Formula	Symmetry	Theory	Remark	top zone-centre optical mode [cm-1]
cubic Fr₂NaGaF₆ (francium sodium gallium fluoride)	Fm-3m	PET-MAD-S 1.6 (machine-learned potential)	without LO-TO splitting	420